Computed values

| Formula | Symmetry | Theory | Remark | Formation energy from the elements [eV per atom] | experiment |
|---|---|---|---|---|---|
| Sr2Ca2Bi2S | I4/mmm | PET-OMat-S (machine-learned potential) | - | -1.24 | - |
| MgMnPd4Au2N2 | I4/mmm | DFT (PBEsol) | not the ground state | -0.16 | - |
| NaCaLaCl6 | P3 | PET-MAD-S 1.6 (machine-learned potential) | - | -2.62 | - |
| NaPSe3 | C2/m | PET-OMat-S (machine-learned potential) | - | -0.44 | - |
| WV2C2 | R-3m | SG4 | - | -0.31 | - |
| Sc6TaVO2 | Fm-3m | r²SCAN+rVV10 | - | -1.21 | - |
| Li2TlAsTe4 | I-42m | DFT-LDA | doubtful: it relaxed to a cell whose proportions differ from the given one's by over 8% | -0.34 | - |
| Mo3AlCN | P-3m1 | SCAN+rVV10 | doubtful: it includes the strain energy of another functional's geometry | -0.10 | - |
| ScPbIO6 | P312 | HSE06 hybrid DFT | - | -1.45 | - |
| SnMn2S6 | P-3m1 | rVV10 | - | -0.59 | - |
| Ta3MoW4 | Cmmm | DFT-LDA | doubtful: it includes the strain energy of another functional's geometry | -0.08 | - |
| Cs2TaOCl5 | I4mm | TM | - | -2.04 | - |
| ScMn2Si2 | I4/mmm | MACE-MPA-0 (machine-learned potential) | - | -0.61 | - |
| Hf2ZrRh6Ga3 | Immm | SG4 | - | -0.93 | - |
| AgHg2TlSe2S2 | Cm | MS0 | - | -0.15 | - |
| Sr3SnSe4 | Pm-3m | DFT (PBEsol) | - | -1.65 | - |
| Ba2ZnO2Br2 | C2/m | optB86b-vdW | doubtful: it includes the strain energy of another functional's geometry | -2.43 | - |
| RbZnSb | P-6m2 | PET-MAD-S 1.6 (machine-learned potential) | - | -0.52 | - |
| Sn2Hg3Se2Te3 | R3m | PET-OMat-S (machine-learned potential) | - | -0.15 | - |
| Mg3ZnO4 | P-6m2 | AM05 | - | -2.44 | - |
| CdZn4Se4Te | Imm2 | DFT (PBEsol) | - | -0.58 | - |
| Pd2Al | C2/m | HSE06 hybrid DFT | - | -0.88 | - |
| Li2HfO3 | Cmmm | SevenNet-0+D3(BJ) (machine-learned potential) | - | -2.93 | Li2HfO3 (monoclinic, C2/c): formation enthalpy -1774 kJ/mol (298 K) |
| ScTi2Al4 | I4/mmm | r2SCAN meta-GGA | - | -0.45 | - |
| Ca2Pt3Si | R-3m | SG4 | - | -0.97 | - |
| SiGe | Imm2 | r2SCAN meta-GGA | - | 0.01 | - |
| LiCaTeI | R3m | r2SCAN meta-GGA | - | -1.53 | - |
| TaVN | P31m | HSE06 hybrid DFT | doubtful: it includes the strain energy of another functional's geometry | -1.00 | - |
| PtZnSi | F-43m | DFT (PBEsol) | - | -0.44 | - |
| Ba3Zn3SbAs2H3 | R3 | DFT (PBEsol) | - | -0.73 | - |
| Y5In | P4/mmm | vdW-DF2 | - | -0.12 | - |
| Cs2Ag2HfSe2S2 | C2 | DFT (PBEsol) | - | -1.04 | - |